Calculated properties

Within optB86b-vdW, Sn$_{3}$VS$_{7}$Te (space group P3m1, trigonal) (at the lattice parameters of Sn$_{3}$ZrS$_{7}$Te) is found to have a total magnetic moment per atom of 0.1 Bohr magnetons per atom.

Within PET-MAD-S 1.6 (machine-learned potential), V$_{2}$Ag (space group Fmmm, orthorhombic) is found to have a lowest zone-center optical phonon frequency (negative if imaginary) of 44.64 cm-1.

Within PET-OMat-S (machine-learned potential), Cu3ZnGa2 (space group P4/mmm) (remark: doubtful: the cell is unstable against strain in DFT) is found to have a C$_{11}$ of 89.78 GPa, a C$_{12}$ of 98.91 GPa, a C$_{13}$ of 92.53 GPa, a C$_{33}$ of 149.9 GPa and a C$_{44}$ of 50.39 GPa.

Within DFT (LDA), MgZrIrAl (space group F-43m, cubic) is found to have a lowest zone-center optical phonon frequency (negative if imaginary) of 154.5 cm-1, a mean high-frequency relative permittivity of 19.33, a long-wavelength index of refraction (isotropic average) of 4.397 and a n$_{e}$ − n$_{o}$ of 0.000.